| Crystal | Space group | Functional | Result |
|---|---|---|---|
| triclinic Sn2Cu4Te5S | P1, No. 1 | DFT-PBEsol | average distance between Te and its 4 nearest neighbours 2.648 Å |
| triclinic FeCd4OTeSe3 | P1, No. 1 | DFT-r2SCAN | average distance between Te and its 4 nearest neighbours 2.769 Å |
| Pd3TeSe3 | Cm | DFT-r2SCAN | average distance between Te and its 4 nearest neighbours 2.723 Å; average distance between Se and its 4 nearest neighbours 2.601 Å |
| monoclinic In3Au3S3Te2Se | Cm, No. 8 | DFT-PBEsol | average distance between Te and its 4 nearest neighbours 2.659 Å; average distance between Se and its 4 nearest neighbours 2.522 Å |
| AgCdGaTe2Se | Cc | DFT-HSE06 | average distance between Te and its 4 nearest neighbours 2.748 Å; average distance between Se and its 4 nearest neighbours 2.617 Å |
| Cd4Te3Se | Cm | DFT-HSE06 | average distance between Te and its 4 nearest neighbours 2.829 Å |
| monoclinic ZnCd2MgTeS3 | Cm, No. 8 | DFT-HSE06 | average distance between Te and its 4 nearest neighbours 2.706 Å; average distance between S and its 4 nearest neighbours 2.506 Å |
| Cd2Zn4S2Te3Se | Cm | DFT-HSE06 | average distance between Te and its 4 nearest neighbours 2.666 Å; average distance between Se and its 4 nearest neighbours 2.512 Å |
| monoclinic ZnCd4STeSe3 | C2, No. 5 | DFT-r2SCAN | average distance between Te and its 4 nearest neighbours 2.756 Å; average distance between Se and its 4 nearest neighbours 2.616 Å |
| triclinic Al4Cu4Te3SeS4 | P1, No. 1 | DFT-r2SCAN | average distance between Te and its 4 nearest neighbours 2.571 Å |
| triclinic ZnMg4STeSe3 | P1, No. 1 | DFT-r2SCAN | average distance between Te and its 4 nearest neighbours 2.755 Å |
| monoclinic Zn4Cd2S2TeSe3 | C2, No. 5 | DFT-HSE06 | average distance between Te and its 4 nearest neighbours 2.716 Å; average distance between Se and its 4 nearest neighbours 2.587 Å |